Computed values

| compound | symmetry | theory | remark | mixing enthalpy with respect to F-43m TiRhAs and F-43m HfRhAs [meV/atom] |
|---|---|---|---|---|
| ordered Hf0.5Ti0.5RhAs | P-4m2 | WC | doubtful: it includes the strain energy of another functional's geometry | 8.782 |